Calculated properties

| compound | space group | system | theory | remark | result |
|---|---|---|---|---|---|
| amorphous Ga-Zn oxide (Ga:Zn = 2:1) | - | Ga atom (bonded to 5 O; to 4 O without the defect; 3.23 Å from the defect) at an O vacancy holding one H (charge -1; as H on metal; the missing O was bonded to 2 Ga and 1 Zn; nearest metals Zn at 1.8 Å, Ga at 1.8 Å, Ga at 2.4 Å, Ga at 3.0 Å and Ga at 3.2 Å) | HSE06 on r²SCAN geometries | such values missed their lab check; a learned potential made the glass; it may ionize in a larger cell; metals trap two of the electrons | quadrupole coupling C_Q of ⁷¹Ga -7.7 MHz |
| antipolar Pbca-ZrO$_{2}$ with 3.12% of the host cations replaced by barium and 6.25% by niobium | - | fully relaxed, single Zr$_{29}$Nb$_{2}$BaO$_{64}$ SQS | HSE06 on r²SCAN+rVV10 geometries | not checked against measurements | calculated band gap (counting any defect levels) 4.30 eV |
| a Si dangling bond (backed by three Si) near the interface of HfSiO4 on Si(001) | - | 0.6 Å into the Si from interface 1, the upper (001) face of Si against HfSiO4, total charge 0, reaction: Si• + H2S → Si-SH + H | r²SCAN | one path at one site in one model; a route with other bond changes is lower; the released atom ends up bonded, not free; an end point may not be fully relaxed; more than one step, with one saddle converged; not checked against measurements | reverse barrier 0.37 eV |
| 4H-SiC | - | C on the Si site adjacent to C-site N, 4H polytype, charge 0, spin 1/2, on the hexagonal site of C and the quasi-cubic site of Si, about Cs symmetry, nucleus: C with 1 C at 1.57 Å and 3 Si at 1.90 to 1.95 Å, 1.57 Å from the atom with the most spin, mean of 2 alike | r²SCAN on HSE06 geometries | in a test radical the isotropic part was over 25% off the all-electron value | isotropic ¹³C hyperfine coupling a -17.6 MHz; axial ¹³C hyperfine coupling b (A∥ = a + 2b) 1.87 MHz |
| interstitial O in amorphous In-Zn oxide (In:Zn = 1:3) | - | at a site where it rests at charge 0 as a peroxide ion, with O bonded to Zn at 2.01 Å, Zn at 2.09 Å, In at 2.21 Å, and O bonded to Zn at 1.97 Å, In at 2.15 Å | HSE | a learned potential made the glass; not checked against measurements, and a related check on crystals missed; one site in one model | transition level above valence band (0/-2) 1.69 eV |
| β-Si$_{3}$N$_{4}$(10$\bar{1}$0) after N → 3 Br substitution at 4.5 sites/nm² on the clean surface | - | 1.32 nm^2 surface supercell | r²SCAN+rVV10 | a rebuilt layer, which a real surface needn't reach; from a provisional projection | mean ICOHP of the intact back bonds to N before the modification (lifted surface Si bonded to 2 Br of the added atoms) -8.20 eV; mean ICOHP of the intact back bonds to N after the modification (lifted surface Si bonded to 2 Br of the added atoms) -7.58 eV |
| pristine RuAl (110) facet | - | intact adsorbed EtNH2, θ = 1.00 nm⁻² | r²SCAN on r²SCAN+rVV10 geometries | - | work function with the adsorbate 3.65 eV |
| m-HfO$_{2}$ | - | Hf-site Pb, +1 charge state, S = 1/2, symmetry close to C1 | r²SCAN on HSE06 geometries | - | net spin on all the Hf atoms -0.05 electrons; net spin on all the O atoms 1.05 electrons; net spin on all the Pb atoms 0.00 electrons |
| dried amorphous SiO2, with strained, exposed Si and 1.4 free OH per nm² | - | N atom (bonded to 2 C and Zr, and to Si of the surface; one of 2 alike) of intact adsorbed Zr(NMe2)4, coverage 0.69 per nm² | r²SCAN ΔSCF on r²SCAN+rVV10 geometries | not checked against measurements; one small patch, and a learned potential made the glass; the surface is metastable, as it has a lower form | core-level N 1s binding-energy shift (relative to N bonded to 2 C and Zr in gaseous Zr(NMe2)4) 2.15 eV; initial-state part of the N 1s shift (relative to N bonded to 2 C and Zr in gaseous Zr(NMe2)4) 2.68 eV; final-state (screening) part of the N 1s shift (relative to N bonded to 2 C and Zr in gaseous Zr(NMe2)4) -0.53 eV |
| a-In–Ga–Zn–O with cation ratio In:Ga:Zn = 2:1:3 | - | O atom (bonded to 1 In and 2 Ga; 2.97 Å from the defect) at interstitial H (charge +1; as a hydroxyl; nearest metals Zn at 2.4 Å, Zn at 2.5 Å, In at 2.5 Å, Ga at 2.7 Å and In at 2.7 Å) | HSE06 on r²SCAN geometries | such values missed their lab check; a learned potential made the glass; includes a lasting rearrangement of the glass | quadrupole coupling C_Q of ¹⁷O 5.16 MHz |
| ordered Ga$_{0.5}$Al$_{0.5}$Sb | #115 | Al-site Er, alloy with ordered site occupancies | r²SCAN+rVV10 | - | Bader charge of the Er atom (defect charge 0) 1.60 e |
| cleavage of CH$_{2}$CH* into CH$_{2}$C* and H* on Al/Cu-terminated η2-CuAl(001) (setting with b shortest and a longest) | - | - | harmonic transition-state theory on RPBE//rev-vdW-DF2 | - | log10 of the forward rate constant in s⁻¹ (200 °C) -2.2; log10 of the forward rate constant in s⁻¹ (300 °C) 0.5; log10 of the forward rate constant in s⁻¹ (400 °C) 2.5; log10 of the backward rate constant in s⁻¹ (300 °C, per site at unit coverages) 3.0 |
| a-In–Ga–Zn–O with cation ratio In:Ga:Zn = 4:1:1 | - | O atom (bonded to 4 In; 3.93 Å from the defect) at an O vacancy holding two H (charge 0; as two H on metals; the missing O was bonded to 4 In; nearest metals In at 2.1 Å, In at 2.2 Å, In at 2.3 Å, In at 2.4 Å and Ga at 3.2 Å) | HSE06 on r²SCAN geometries | such values missed their lab check; a learned potential made the glass; the sign means little, as η is near 1 | quadrupole coupling C_Q of ¹⁷O -2.09 MHz |
| ordered Hf$_{0.5}$Zr$_{0.5}$O$_{2}$ | #7 | Hf-site Al adjacent to Zr-site La, polar o-phase, (001) planes stacked Hf/Zr/Hf/Zr, q = -1, spin state S = 1/2, local symmetry ~C1 | PBEsol on HSE06 geometries | this charge is never the stable one | net spin on all the Al atoms 0.00 electrons; net spin on all the Hf atoms 0.00 electrons; net spin on all the La atoms 0.01 electrons; net spin on all the O atoms 1.00 electrons; net spin on all the Zr atoms -0.01 electrons |
| the reaction cyclo[CH(SiH3)CHCHCHCH]* → cyclo[CH(SiH2)CHCHCHCH]* + H* on Mo/Si-terminated tetragonal MoSi2(110) | - | - | optB88-vdW//rev-vdW-DF2 | not checked against measurements | reaction energy (each species adsorbed separately) -0.06 eV |
| gaseous FeH | - | name: iron monohydride | binary-encounter-Bethe (BEB) theory on Hartree-Fock orbitals with an ωB97M-V threshold | not checked against measurements; Hartree-Fock's electronic state differs from DFT's, so it's rougher | total electron-impact ionization cross section at 50 eV 4.80 Å²; total electron-impact ionization cross section at 70 eV 4.76 Å²; total electron-impact ionization cross section at 100 eV 4.50 Å²; total electron-impact ionization cross section at 200 eV 3.61 Å² |
| P-for-Si substitution at the CSL interface of tetragonal MoSi$_{2}$(110) and TiN(111) (N-terminated) | - | ground-state solute site, one solute per 0.71 nm² of interface, lattice-matched at 4:9 surface cells with a 0.1° twist, TiN strained by 0.9% and 0.6% | r²SCAN | an idealized interface, with no sites tried inside the TiN | shortest P-Mo distance from the solute 2.38 Å; shortest P-Si distance from the solute 2.54 Å; Bader charge of the P solute -0.76 e; Voronoi volume of the P solute 14.2 Å³ |
| interstitial H in amorphous In-Ga-Sn-Zn oxide (In:Ga:Sn:Zn = 2:1:1:2) | - | mean over sites, Fermi level at the conduction band minimum, against ½H2 | HSE06 (relaxed in HSE06) | a learned potential made the glass; not checked against measurements | formation energy (charge +1) -0.86 eV; formation energy (charge -1, counting only the hydride at -1) 1.23 eV |
| amorphous Y2Si2O7 | - | one H2O molecule, at one cell's bottleneck, in a ring of 4 Y, 3 Si and 7 O atoms, centred 1.3 Å from the nearest atom of the undisturbed glass, closest contact H to O 1.39 Å, at the transition state | r²SCAN+rVV10 | a learned potential made the glass; bonds of the glass change; for the intact gas, which may also react with the glass; one of the path's saddles is unconfirmed, so the barrier may be too low; a lower path may be missing; the top is approximate, as no saddle converged | Bader charge of the molecule -0.04 e; longest bond length in the molecule 1.034 Å; largest displacement of an atom of the glass 1.76 Å; strain energy of the glass 2.27 eV; strain energy that stays once the gas is removed 0.34 eV |
| tantalum nitride Ta$_{5}$N$_{6}$ | #193 | N-site Ga | r²SCAN | - | Bader charge of Ga 0.75 e; magnetic moment of Ga 0 μB; relaxation volume 4.5 Å³; shortest Ga-N distance 2.13 Å; shortest Ga-Ta distance 2.63 Å |
| polar o-HfO$_{2}$ with 12.5% of the cations replaced by Ce | - | in-plane cell vectors of the polar phase's (001) plane scaled by +2% biaxial strain, own orientation of lowest energy, one special quasi-random Hf$_{28}$Ce$_{4}$O$_{64}$ cell | HSE06 on r²SCAN+rVV10 geometries | not checked against measurements | energy relative to the polar Pca21 film -11.5 meV per formula unit |
| Ge-I | - | H interstitial, at the measured lattice, charge 0, spin 1/2, about D3d symmetry, nucleus: Ge with 1 H at 1.68 Å and 3 Ge at 2.41 to 2.42 Å, with the most spin, mean of 2 alike | HSE | this charge is never the stable one; probably depends on the cell's size; the isotropic part lacks core polarization | isotropic ⁷³Ge hyperfine coupling a -66.2 MHz; axial ⁷³Ge hyperfine coupling b (A∥ = a + 2b) -10.5 MHz |
| a-HfO$_{2}$/a-SiO$_{2}$ stack | - | O atom (bonded to 2 Si at 1.59 to 1.64 Å with an angle of 124°; 2.7 Å from the defect's centre; 2.2 Å into the amorphous SiO2 from the interface) at an O vacancy with added 2 F (charge 0; 0.5 Å into the amorphous HfO2 from the interface) in a stack | HSE06 ΔSCF | atoms' shifts narrowly missed their lab check; one small model of the interface; includes a wider rearrangement of the stack; includes this model's interface dipole | core-level O 1s binding-energy shift (relative to the mean line inside the amorphous HfO2 without the defect) 2.14 eV |
| reaction Rh(cod)(Cp)* → Rh(cyclo[CCHCHCHCH])(cod)* + H* on Rh(211) precovered with 11.2 H per nm² | - | 1.78 nm² cell, cod: 1,5-cyclooctadiene | harmonic transition-state theory on r²SCAN+rVV10//rev-vdW-DF2 | the same calculation in rev-vdW-DF2 missed its lab check on clean surfaces' barriers; an adsorbate's ring lies on the surface, and has nearly left its metal; the slab's lower magnetic state isn't used; may be too fast, as any rise to the separated fragments isn't counted | log10 of the forward rate constant in s⁻¹ (200 °C) 3.0; log10 of the forward rate constant in s⁻¹ (300 °C) 4.7; log10 of the forward rate constant in s⁻¹ (400 °C) 5.9 |
| β-Ga$_{2}$O$_{3}$ | - | Ga-site Ca adjacent to a Li interstitial, charge-state-specific ground-state geometry | HSEsol | the supercell may bias an open shell's anisotropy; not checked against measurements | lowest principal value of the elastic dipole (positive if it expands the crystal) (charge +1, Fermi level at the valence band top) 9.4 eV; middle principal value of the elastic dipole (positive if it expands the crystal) (charge +1, Fermi level at the valence band top) 21.7 eV; highest principal value of the elastic dipole (positive if it expands the crystal) (charge +1, Fermi level at the valence band top) 24.4 eV |
| hydroxylated (0001) surface of α-Al$_{2}$O$_{3}$ with a bridging OH density of 15.3 nm⁻² | - | reaction O-H* + SbCl3 → O-SbCl2* + HCl (first ligand exchange), periodic surface cell, 1.37 nm² | transition-state theory on ωB97M-V//r²SCAN+rVV10 | r2SCAN+rVV10 missed its lab check on barriers; a higher saddle may lie on the way | log10 of the rate of crossing the barrier in s⁻¹ (from the gas at 1 Torr, per free site, 200 °C) 0.6; log10 of the rate of crossing the barrier in s⁻¹ (from the gas at 1 Torr, per free site, 300 °C) 0.7; log10 of the rate of crossing the barrier in s⁻¹ (from the gas at 1 Torr, per free site, 400 °C) 0.8; log10 of the rate constant of crossing the barrier in s⁻¹ (from the adsorbed state, 100 °C) 0.3; log10 of the rate constant of crossing the barrier in s⁻¹ (from the adsorbed state, 200 °C) 2.9; log10 of the rate constant of crossing the barrier in s⁻¹ (from the adsorbed state, 300 °C) 4.7 |
| formation of Ta(CH$_{2}$)(CH$_{3}$)$_{2}$Cl$_{2}$ and CH$_{4}$ from Ta(CH$_{3}$)$_{3}$Cl$_{2}$ and CH$_{3}$ via gas-phase abstraction | - | - | ωB97M-V//ωB97X-D3(BJ) | this method missed its lab check on activation energies | activation enthalpy at 298 K (from separated reactants, doublet path) 38.7 kJ/mol |
| diamond(100)-(2×1), with one H on each dimer atom | - | etch step (*C)2(*CH)CH + H2O(g) → (*C)2CH(OH) + *CH2 (H2O breaking the C-C dimer bond), 1.01 nm² cell | rev-vdW-DF2//r²SCAN+rVV10 | not checked against measurements | adsorption energy before reaction (negative if bound) -0.12 eV; reaction energy (from the separated reactants to the product) 1.69 eV |
| an extra F atom in amorphous W2C | - | in one cell, at the most stable site, with nearby atoms W 2.21, W 2.25, W 2.39, C 2.50, W 2.62, W 2.79 Å away | r²SCAN | a most stable site has a host atom moved to another place, and a lower one may have been missed; a learned potential made the glass | Bader charge of F -0.81 e; rough partial volume of F 8.7 Å³; largest displacement of a host atom (one of C) 2.18 Å |
| non-crystalline SiBCN with 8 atom % H (represented by Si$_{28}$B$_{24}$N$_{54}$C$_{8}$H$_{10}$) | - | reaction B-C + HBr → B-Br + H-C of one molecule with one B-C bond, at one 1.61 Å bond picked for a low transition state and for a low product, with the attacked B bonded to 2 N and 1 C, and the leaving C to 4 B at angles of 109°, 111° and 118° to the bond | PBE0-D3(BJ) on r²SCAN+rVV10 geometries | barely checked against measurements; the glass is a bond-switching model; this glass's gap and easiest reactions may be those of defects; probably about 0.2 eV too low, to judge by coupled cluster on molecules | transition-state energy (relative to the free gas and the empty glass) 1.26 eV; activation barrier (from the molecule's lowest state beside the bond) 2.03 eV |
| insertion channel of the gas-phase SiF$_{2}$ + NiCl$_{2}$ reaction leading to Ni(SiClF$_{2}$)Cl | - | - | transition-state theory with Eckart tunneling on CCSD(T)//ωB97X-D3(BJ) | the same calculation in ωB97M-V missed its lab check on rates; in ωB97M-V at 300 °C it's limited by collisions, so only an upper bound; needs a change of spin, so may be far slower; overstated, as the saddle lies below the reactants; may be far slower at low pressure; its basis overbinds saddles with such heavy atoms, so the barrier is probably too low | log10 of the rate constant in cm³ molecule⁻¹ s⁻¹ (100 °C, triplet path, high-pressure limit) -9.5; log10 of the rate constant in cm³ molecule⁻¹ s⁻¹ (200 °C, triplet path, high-pressure limit) -9.4; log10 of the rate constant in cm³ molecule⁻¹ s⁻¹ (300 °C, triplet path, high-pressure limit) -9.4; log10 of the rate constant in cm³ molecule⁻¹ s⁻¹ (400 °C, triplet path, high-pressure limit) -9.4 |
| a-In–Ga–Zn–O with cation ratio In:Ga:Zn = 2:1:2 | - | metal with a share of the trapped electrons at an O vacancy (charge 0) | HSE06 ΔSCF on r²SCAN geometries | not checked against measurements; a learned potential made the glass; some sites may ionize in a larger cell | core-level In 3d binding-energy shift (relative to its element's mean in the defect-free film, mean over 20 sites where that is In) -0.41 eV; core-level In 3d binding-energy shift (relative to its element's mean in the defect-free film, lowest of 20 sites where that is In) -1.06 eV; core-level In 3d binding-energy shift (relative to its element's mean in the defect-free film, highest of 20 sites where that is In) 0.00 eV; scatter (1σ) of the core-level In 3d binding-energy shift (over 20 sites where that is In) 0.30 eV; core-level In 3d binding-energy shift (relative to its element's mean in the defect-free film, mean over the 3 sites where it's bonded to 3 O) -0.48 eV; core-level In 3d binding-energy shift (relative to its element's mean in the defect-free film, mean over the 12 sites where it's bonded to 4 O) -0.38 eV |